Simulation summary

We ran HSE06 hybrid DFT on molybdenum dioxide (MoO2) (space group Fm-3m) and found that its calculated band gap E_g is 2.61 eV.
When Au8Sn3 (space group C2/m) is calculated with r2SCAN meta-GGA, the E_form is -0.01 eV atom⁻¹.